DFT results

Within r2SCAN meta-GGA, Al3InSb4 in R3m (at the lattice parameters of GaAl3Sb4) is found to have a ⟨dNN⟩ of 2.645 Å and an average distance from the In site to its 4 nearest neighbors of 2.744 Å.
As2CdP2Sn2Zn in C2 (uniaxial [001] strain of +3%, laterally clamped) was studied in r2SCAN meta-GGA, where its ⟨dNN⟩ equals 2.503 Å, its shortest Sn–neighbor distance in the first coordination shell equals 2.557 Å and its first-shell Sn bond distance (max.) equals 2.634 Å.
hexagonal GaS (shear strain of +3.38% between the [1-100] and [11-20] directions) was studied in HSE06+D3, where its ⟨dNN⟩ equals 2.316 Å, its shortest S–neighbor distance in the first coordination shell equals 2.316 Å and its first-shell S bond distance (max.) equals 2.339 Å.
Within HSE06 hybrid DFT, As2HgNa2Rb2 in R-3m (at the lattice parameters of K2Na2HgAs2) is found to have a ⟨dNN⟩ of 2.913 Å and an average distance from the Rb site to its 10 nearest neighbors of 3.582 Å.
Within DFT (PBEsol), MoNiRu in P-6m2 (at the lattice parameters of MoNiCu) is found to have a ⟨dNN⟩ of 2.413 Å and an average distance from the Ru site to its 11 nearest neighbors of 2.562 Å.
Within r2SCAN meta-GGA, OsRuP4 in P2/m (on the lattice of OsRuAs4) is found to have a ⟨dNN⟩ of 2.428 Å and an average distance from the P site to its 4 nearest neighbors of 2.463 Å.
F6HgPb in R-3 (at the lattice parameters of HgSnF6) was studied in DFT (PBEsol), where its ⟨dNN⟩ equals 2.110 Å and its average distance from the Pb site to its 6 nearest neighbors equals 2.087 Å.
In7P2As3Sb2 in R3m (-2.25% uniaxial strain along [1-100], other dimensions held) was studied in r2SCAN meta-GGA, where its ⟨dNN⟩ equals 2.617 Å, its shortest P–neighbor distance in the first coordination shell equals 2.555 Å and its first-shell P bond distance (max.) equals 2.615 Å.
Within r2SCAN meta-GGA, In3BPSb3 in R3m (on the lattice of In3BAsSb3) is found to have a ⟨dNN⟩ of 2.555 Å and an average distance from the P site to its 4 nearest neighbors of 2.614 Å.
BaCaCdO3 in Cmcm was studied in r2SCAN meta-GGA (remark: doubtful: two programs disagree under PBEsol), where its ⟨dNN⟩ equals 2.244 Å and its b-axis lattice constant equals 12.64 Å.
Within r2SCAN meta-GGA, NbRuSi in P4/nmm (at the lattice parameters of NbCoSi) is found to have a ⟨dNN⟩ of 2.437 Å and an average distance from the Ru site to its 12 nearest neighbors of 2.567 Å.
RuTiAl in I4mm (+2.25% shear strain between [110] and [001]) was studied in r2SCAN meta-GGA, where its ⟨dNN⟩ equals 2.583 Å, its shortest Ru–neighbor distance in the first coordination shell equals 2.579 Å and its first-shell Ru bond distance (max.) equals 2.642 Å.
Within r2SCAN meta-GGA, Ga2Ru in Fddd (at the lattice parameters of RuAl2) is found to have a ⟨dNN⟩ of 2.573 Å and an average distance from the Ga site to its 10 nearest neighbors of 2.645 Å.
Within HSE06 hybrid DFT, Cd5STe4 in I-4 (shear strain of +1.12% between the [001] and [110] directions) is found to have a ⟨dNN⟩ of 2.701 Å, a shortest Te–neighbor distance in the first coordination shell of 2.824 Å and a first-shell Te bond distance (max.) of 2.853 Å.
Within r2SCAN meta-GGA, CV2 in P-3m1 (shear strain of +1.8% between the [0001] and [1-100] directions) is found to have a ⟨dNN⟩ of 2.017 Å, a shortest C–neighbor distance in the first coordination shell of 2.017 Å and a first-shell C bond distance (max.) of 2.018 Å.
AgAsCdS4 in I-4 (at the lattice parameters of AgZnAsS4) was studied in r2SCAN meta-GGA, where its ⟨dNN⟩ equals 2.286 Å and its average distance from the Cd site to its 4 nearest neighbors equals 2.532 Å.